| Compound | System | Functional | Remark | Minimum principal component of the elastic dipole tensor, charge state +1, Fermi level at the valence band maximum (positive for expansion) [eV] | Middle of the three eigenvalues of the elastic dipole P, charge state q = +1, Fermi level pinned at the VBM, P > 0 for expansion [eV] | Highest principal component of the elastic dipole tensor, P_max (charge state +1, Fermi level at the valence band maximum, positive for expansion of the host) [eV] |
|---|---|---|---|---|---|---|
| α-Al₂O₃ | Zr dopant on an Al site adjacent to a Zr dopant on an Al site, charge-state-specific ground-state geometry | HSE06 | the supercell may bias an open shell's anisotropy; not checked against measurements | 32.9 | 36.8 | 36.8 |